Crystal, Space group, System, Theory, Result
hexagonal NiSe, "P6₃/mmc, No. 194", -, DFT (LDA), density of states within about 0.2 eV of the Fermi energy 0.654 states/eV per atom; avg. Fermi velocity vF 4.098 10⁵ m/s
D022 TiAl₃, -, -, DFT-PBE, density of states within about 0.2 eV of the Fermi energy 0.431 states/eV per atom; avg. Fermi velocity vF 4.650 10⁵ m/s
Heusler TiRu2Al, Fm-3m, -, DFT-PBEsol, density of states within about 0.2 eV of the Fermi energy 0.884 states/eV per atom; avg. Fermi velocity vF 3.373 10⁵ m/s; ħω_p (directional average) 4.916 eV; ⟨ρλ⟩ (orientational average) 8.020 10⁻¹⁶ Ω m²
HfTi3NbN5, R3m, +1% biaxial strain in the (0001) plane, DFT (LDA), density of states within about 0.2 eV of the Fermi energy 0.425 states/eV per atom